According to r²SCAN, the vacancy–tungsten complex (V_O–W_Hf) in monoclinic HfO2 (at the O site with 3 Hf neighbors (average distance 2.08 Å), spin moment 2 μB in the -2 charge state and 1 μB in the -3 charge state) (remark: the spin is unsure; this method missed its lab check) has a transition level ε(3-/2-) measured from the VBM of 4.16 eV and a transition level ε(3-/2-) measured down from the CBM of 0.42 eV. At the G0W0@r2SCAN + r2SCAN+rVV10 relaxation energies level, a cobalt-for-hafnium substitution (Co_Hf) in 1T-HfS2 (space group #164) (remark: less sure for a partly filled d or f shell; a doubtful quasiparticle; not converged with the cell's size; not checked against measurements) shows an acceptor ionization energy (-/0) of 0.37 eV. According to HSE, an iron interstitial (Fe_i) in rhombohedral Bi2Te3 (space group #166) (remark: a lower state may be missing; spin-orbit coupling matters here, and is left out; less sure for a partly filled d or f shell; this method missed its lab check) has a transition level ε(+/2+) measured from the VBM of 0.84 eV and a transition level ε(+/2+) measured down from the CBM of 0.02 eV. At the HSE level, the hydrogen–carbon complex (H_i–C_O) in bixbyite In2O3 (space group #206) (μ_tot(q = 0) = 1 μB, μ_tot(q = -1) = 0 μB) (remark: one charge is never the lowest (negative U)) shows an acceptor ionization energy (-/0) of 2.22 eV and a transition level ε(-/0) measured down from the CBM of 0.38 eV. According to G0W0@r2SCAN + r2SCAN relaxation energies, a gold-for-lanthanum substitution (Au_La) in hexagonal La2O3 (space group #164) (remark: spin-orbit coupling matters here, and is left out; less sure for a partly filled d or f shell; r2SCAN misplaces the host's 4f levels; the host's gap may be too narrow; not converged with the cell's size; not checked against measurements) has a transition level ε(2-/0) measured from the VBM of 2.16 eV and a transition level ε(4-/2-) measured from the VBM of 3.96 eV. At the DD-r2SCAN level, the vacancy–silver complex (V_Zn–Ag_Zn) in wurtzite ZnO (space group #186) (lowest-energy structure taken separately for each charge) (remark: not checked against measurements) shows an acceptor ionization energy (-/0) of 1.20 eV, a dε(0/-1)/dP, referenced to the VBM of -10 meV/GPa and a pressure coefficient of E_C − ε(0/-1) of 26 meV/GPa. At the HSE level, a mercury-for-titanium substitution (Hg_Ti) in rutile TiO2 (μ_tot(q = +1) = 1 μB, μ_tot(q = 0) = 0 μB) (remark: one charge is never the lowest (negative U); depends on the cell's size) shows a transition level ε(0/+) measured from the VBM of 0.88 eV and a donor ionization energy (0/+) of 2.54 eV. At the HSE level, the germanium–chlorine complex (Ge_Al–Cl_O) in α-Al2O3 (lowest-energy structure taken separately for each charge) (remark: not checked against measurements) shows a transition level ε(2-/-) measured from the VBM of 7.54 eV, a dε(-1/-2)/dP, referenced to the VBM of 34 meV/GPa and a pressure coefficient of E_C − ε(-1/-2) of 18 meV/GPa. At the HISS level, the zinc–nitrogen complex (Zn_Si–N_Si) in diamond cubic Si (μ_tot(q = 0) = 1 μB, μ_tot(q = -1) = 0 μB) (remark: this method missed its lab check) shows an acceptor ionization energy (-/0) of 0.36 eV and a transition level ε(-/0) measured down from the CBM of 1.06 eV. At the r²SCAN level, a rhenium-for-aluminum substitution (Re_Al) in 2H-AlN (μ_tot(q = +3) = 1 μB, μ_tot(q = +2) = 2 μB) (remark: this method missed its lab check) shows a transition level ε(2+/3+) measured from the VBM of 0.15 eV and a transition level ε(2+/3+) measured down from the CBM of 4.75 eV. At the HSE level, a vacancy of Zn in zinc-blende ZnSe (space group F-43m) (in its lowest form at each charge) (remark: not checked against measurements) shows an acceptor ionization energy (-/0) of 0.69 eV, a dε(0/-1)/dP, referenced to the VBM of -69 meV/GPa and a pressure coefficient of E_C − ε(0/-1) of 141 meV/GPa. According to DD-RSH-CAM, a nitrogen interstitial (N_i) in stibnite Sb2S3 (remark: a lower state may be missing; a charge may not be stable; this method missed its lab check) has a transition level ε(3+/4+) measured from the VBM of 0.43 eV and a transition level ε(3+/4+) measured down from the CBM of 1.39 eV. According to HSE, a tantalum-for-zinc substitution (Ta_Zn) in ordered ZnSe0.25S0.75 (space group #215) (atomically ordered alloy) (remark: spin-orbit coupling matters here, and is left out; less sure for a partly filled d or f shell; the host's gap may be too narrow) has a transition level ε(2+/3+) measured from the VBM of 0.62 eV, a transition level ε(2+/3+) measured down from the CBM of 2.41 eV, a transition level ε(+/2+) measured from the VBM of 1.14 eV and a transition level ε(+/2+) measured down from the CBM of 1.89 eV. At the r2SCAN with HSE06 band edges level, a silver-for-boron substitution (Ag_B) in Al7BN8 (space group #8) (atomically ordered alloy) (remark: less sure for a partly filled d or f shell; the host's gap may be too narrow) shows a transition level ε(0/+) measured from the VBM of 0.83 eV, a donor ionization energy (0/+) of 4.25 eV, an acceptor ionization energy (-/0) of 1.44 eV, a transition level ε(-/0) measured down from the CBM of 3.65 eV, a transition level ε(2-/-) measured from the VBM of 2.27 eV and a transition level ε(2-/-) measured down from the CBM of 2.82 eV. According to HSE, a tungsten-for-aluminum substitution (W_Al) in ordered AlSb0.5As0.5 (space group #115) (atomically ordered alloy) (remark: spin-orbit coupling matters here, and is left out; less sure for a partly filled d or f shell) has a transition level ε(0/+) measured from the VBM of 0.76 eV and a donor ionization energy (0/+) of 0.59 eV. At the r2SCAN+rVV10 with HSE06 band edges level, a tantalum interstitial (Ta_i) in ordered Mg0.75Cd0.25Te (space group #215) (atomically ordered alloy) (remark: a lower state may be missing; spin-orbit coupling matters here, and is left out; less sure for a partly filled d or f shell; the host's gap may be too narrow) shows a transition level ε(+/2+) measured from the VBM of 1.80 eV and a transition level ε(+/2+) measured down from the CBM of 0.96 eV.